Crystal	Symmetry	System	Method	WF [eV]
Ti3Ge2N2	P-3m1	(10-13) face	r2SCAN meta-GGA	3.75
FeCo2B	Pnma	(122) face	r2SCAN meta-GGA	4.68
Ti3Cu4Sn4	I-42m	(100) face	r2SCAN meta-GGA	4.33
Sc4MgRu6As6	Im-3m	(211) face	r2SCAN meta-GGA	4.00
CoPd	Cmcm	(130) face	RPBE	4.61
HfRh	Pm-3m	(221) surface	r2SCAN meta-GGA	3.67
W3Te2Se4	C2/m	(100) face	r²SCAN+rVV10	4.91
YHf2N3	P-3m1	(10-12) surface	r2SCAN meta-GGA	1.77
L21 Ni2ZrAl	-	(110) face, no spin	r2SCAN meta-GGA	3.86
TaW4GeB2	I4/mcm	(001) surface	r2SCAN meta-GGA	4.56
NiHf4Te3	P4/nmm	(001) face, no spin	r²SCAN+rVV10	4.09
NiPt6Al2	Fmmm	(021) face	r2SCAN meta-GGA	5.00
YbIr2Ge2	P4/nmm	(103) face	r2SCAN meta-GGA	4.32
Ti3Re2AlB4	P63/mmc	(0001) face	r2SCAN meta-GGA	4.18
Rh3Al2S	I4/mmm	(001) face	r2SCAN meta-GGA	5.16
Ti2WO	P4/nmm	(110) face	r2SCAN meta-GGA	3.83